| Crystal | Space group | Theory | Remark | Electronic thermal conductivity by Wiedemann Franz at 300 K (PBEsol) [W/(m K)] | Bulk over shear modulus | Longitudinal sound speed [km/s] | Transverse sound speed [km/s] | Mean sound speed [km/s] | Debye temperature [K] | Minimum lattice thermal conductivity [W/(m K)] |
|---|---|---|---|---|---|---|---|---|---|---|
| CoGaGe | P4/nmm | r²SCAN | metallic, and in good metals electrons carry most of the heat | 32 | 1.63 | 5.54 | 3.22 | 3.57 | 439 | 1.1 |